Simulation summary

ferroelectric Pca2_1 Hf0.5Zr0.5O2(001) film sandwiched between W(110) electrodes under short-circuit conditions, 10 cation planes thick, ordered alloy, bcc W strained to fit the film, abrupt single-domain model, polarization counted from cubic fluorite by RPBE on r²SCAN+rVV10 geometries (remark: not checked against measurements) → E_z in the film (+z along the out-of-plane polarization) 1.5 MV/cm
ferroelectric Pca2_1 Hf0.5Zr0.5O2(111) film sandwiched between Ru(0001) electrodes under short-circuit conditions, 6 cation planes thick, ordered alloy, at -1% biaxial strain, hcp Ru strained to fit the film, abrupt single-domain model, polarization counted from cubic fluorite by PBEsol on r²SCAN+rVV10 geometries (remark: not checked against measurements) → E_z in the film (+z along the out-of-plane polarization) 1.4 MV/cm